Simulation summary

When the vanadium–rhenium neutral-atom pair in isolation (lowest electronic state found, head-on collision, by centre-of-mass energy) is calculated with scalar-relativistic CCSD(T) (remark: not checked against measurements), the distance of closest approach at 300 eV is 0.837 Å, the distance of closest approach at 1000 eV is 0.629 Å and the distance of closest approach at 3000 eV is 0.452 Å.

When gaseous CoMe (name: methylcobalt) is calculated with ωB97M-V//ωB97X-D3(BJ) (remark: a ground state's spin is unsure), the energy of the optimised anion relative to the vertically formed anion is -0.03 eV.

When the iodine–iridium neutral-atom pair in isolation (lowest electronic state found) is calculated with scalar-relativistic r2SCAN, the energy separation of the two lowest-lying electronic configurations found at an internuclear distance of 1.6 Å is 0.94 eV, the energy separation of the two lowest-lying electronic configurations found at an internuclear distance of 1.8 Å is 0.79 eV, the energy separation of the two lowest-lying electronic configurations found at an internuclear distance of 2 Å is 0.24 eV and the energy separation of the two lowest-lying electronic configurations found at an internuclear distance of 2.2 Å is 0.07 eV.

When Nb on Hf's site next to a vacancy of O in monoclinic HfO2 [P21/c] (on the O site with 4 Hf neighbours at a mean 2.20 Å, net spin 1 μB at charge 0 and 2 μB at charge -1) is calculated with r²SCAN (remark: such energies were too low in their lab check), the optical ionization energy (vertical) for electron detrapping from charge -1 is 1.50 eV.